## As1 Cs1 In1 [Immm, No. 71]
r2SCAN+rVV10, with faces that a learned potential relaxed and DFT didn't results
energy of formation of a 5 nm nanocrystal based on surface slabs optimised with an ML potential instead of DFT: -0.371 eV per atom